Calculated properties

PBEsol+DMFT run on α-Al8Cr5, substitutional Ge impurity at the Al site (GeAl) (next to 9 Al and 3 Cr), 1 in 16 finished: largest persistent d-electron local moment in the paramagnet = 1.726 μ_B, largest instantaneous d-shell magnetic moment = 2.636 μ_B
PBEsol run on (110) Ru5NbSi4 surface [P4/mmm], 8.2 Å film finished: specific surface energy = 2.3 J/m2
r2SCAN+D3(BJ) run on ZrOTe [P4/nmm], 2D form, 1 layer finished: electron affinity = 4.5 eV
PBEsol run on (110) Rh2HfLa surface [P4/mmm], 9.2 Å film finished: specific surface energy = 1.2 J/m2
PBEsol run on (11-20) VKSe2 surface [P63/mmc], 3.5 Å film finished: magnetic moment per atom = 0.5 μ_B/atom
LDA run on cadmium metagermanate (CdGeO3) [C2/c], (001) face, 10.5 Å film finished: electron affinity = 5.6 eV
BEEF-vdW run on (101) Nb4TaGe3 surface [I4/mcm], 9.1 Å film finished: electronic DOS in a window of about ±0.2 eV centered on the Fermi energy = 0.638 states/eV per atom
HSE06 run on (100) InPt2Ba2 surface [C2/c], 10.1 Å film finished: work function = 2.3 eV
HISS run on ordered CdS0.5Se0.5 [I-42d] finished: computed energy gap = 2.2 eV
HSE06+D3(BJ) run on 1T-vanadium(IV) sulfide, substitutional Sb impurity at the S site (Sb_{S}), 1 in 18 (remark: doubtful) finished: total magnetic moment per cell = 4.505 μ_B, largest single-site spin moment (m_max) = 1.585 μ_B
r2SCAN run on Ni3Cu3Sb2 [Fmmm] finished: ρ = 9.468 g/cm^3, mean NN distance = 2.622 Å, cell parameter a = 7.287 Å, lattice parameter b = 7.545 Å, unit cell dimension c = 7.786 Å, average bond length from Ni to its 12 closest atoms = 2.666 Å
PBEsol run on BiBa2Li8Sb3 [Pm] finished: average bond length from Bi to its 7 closest atoms = 2.910 Å, average bond length from Sb to its 7 closest atoms = 2.878 Å
HSE06 run on ZrScN2 [R-3m], substitutional C impurity at the N site (CN), 1 in 14 finished: energy of substitution = 1.9 eV
r2SCAN run on WTa7 [Cmmm] finished: volume per atom = 18 Å³/atom
HISS run on Al5MoNbTi [P4/mmm] finished: electronic DOS in a window of about ±0.4 eV centered on the Fermi energy = 0.361 states/eV per atom
rev-vdW-DF2 run on ZnIn2S4 [P63mc], sheet, 1 layer (remark: doubtful) finished: work function = 6.7 eV
r2SCAN+D3(BJ) run on Sn4GeSSe9 [Cm], 2D form, 1 layer finished: cleavage energy Ecl = 0.3 J/m2
HSE06 run on (100) ordered Cd0.8Hg0.2O surface [C2/m], 19.3 Å film (remark: doubtful) finished: electron affinity = 4.8 eV
PBEsol run on RhNdSi3 [I4mm] finished: magnetic moment per atom = 0.7 μ_B/atom
GAM run on Au3In3S3TeSe2 [Cm] (remark: doubtful: this method may have relaxed the cell to another structure than the given one) finished: E_f = -0.2 eV per atom
PBEsol run on Sc2BaSe4O12 [P-1], neutral Sc self-interstitial (Sc_{i}), 38-atom cell, from the pure elements finished: E_form = -2.7 eV
r2SCAN run on (001) FeYF6 surface [Fm-3m], 4.1 Å film finished: electron affinity = 5.1 eV
HSE03 run on Mg9Si5 [P63/m], Mo substituting for Mg (11-fold site), 1 in 18 finished: electronic DOS in a window of about ±0.4 eV centered on the Fermi energy = 0.210 states/eV per atom
PBEsol run on ZnMgSi2P4 [I-4], substitutional Au impurity at the Mg site (AuMg), 1 in 5 finished: energy of substitution = 1.5 eV